formula & system & functional & effective coordination of Ga atoms & mean bond length at Ga sites [angstrom] & effective coordination of Zr atoms & mean bond length at Zr sites [angstrom] & effective coordination of Sr atoms & mean bond length at Sr sites [angstrom] \\
\hline
strontium and zirconium co-doped GaN, hexagonal BN-like polymorph with planarity enforced, 12.5% and 12.5% of cation sites respectively & relaxed lattice parameters and positions (zero stress), one Ga₃₆Sr₆Zr₆N₄₈ SQS, no configurational averaging & r²SCAN+rVV10 & 3.6 & 1.968 & 4.5 & 2.121 & 4.7 & 2.407 \\